cesium silver chromium oxide CsAgCrO4 [P1, #1]; DFT-r2SCAN; calculated E_gap: 1.90 eV
NaSr2NI2 [P-3m1, #164], start: r²SCAN; GW (G0W0 from r²SCAN); calculated E_gap: 2.96 eV
La2Pt3Pb2Bi2 intermetallic [P-4m2, #115]; DFT-HSE06; calculated E_gap: 0.00 eV
cesium thallium oxide CsTlO2 [R3m, #160]; DFT-HSE06; calculated E_gap: 2.14 eV
silver copper platinum oxide Ag5CuPt2O8 [C2/m, #12]; r²SCANh; calculated E_gap: 1.03 eV
La3TiAu2Bi3 intermetallic [P63/mcm, #193]; r²SCAN+rVV10; calculated E_gap: 0.00 eV
EuTiF6 [Fm-3m]; DFT-r2SCAN; calculated E_gap: 0.18 eV
potassium nickel phosphide K2NiP2 [Pnma, #62]; DFT-HSE06; calculated E_gap: 2.06 eV